DFT results

crystal	space group	system	theory	remark	E_vac − EF [eV]	lab value
BaPtAuBiSb	No. 11	(010) surface plane, t_film = 9.6 Å	r2SCAN	-	3.7	-
HfS	I41md	(110) surface, 3.6 Å film	PBEsol	doubtful	3.3	-
L21 NbCo₂Al	-	(110) surface plane, t_film = 4.2 Å	HSE12s	doubtful	4.6	-
MgLa₂N₂	No. 139	(110) surface plane, t_film = 10.6 Å	MS0	-	2.2	-
full-Heusler MgPd₂Sb	-	(110) surface plane, t_film = 6.8 Å	r²SCAN+SOC	-	4.5	-
V₄SbSe₈	No. 216	(001) surface plane, t_film = 15.3 Å	HSE06	-	5.3	-
bct Sn	I4/mmm	(101) surface, 12.8 Å film	r²SCAN+SOC	-	4.1	Sn (phase not stated): work function = 4.42 eV (polycrystal, not well substantiated, contact potential difference)
Sc₃As₂	No. 62	(010) surface plane, t_film = 5.8 Å	r2SCAN	-	3.6	-
HfTa₄Si₃	No. 140	(101) surface plane, t_film = 11.3 Å	r²SCAN+SOC	-	4.1	-
LiCe₂O₃H	No. 71	(100) surface plane, t_film = 6.9 Å	PBEsol	-	2.4	-
MoSi2-type Au₂Al	-	(101) surface plane, t_film = 15.6 Å	PBEsol	-	4.8	-
TiNi₅Cu₂	No. 139	(100) surface plane, t_film = 5.4 Å	PBEsol	-	4.8	-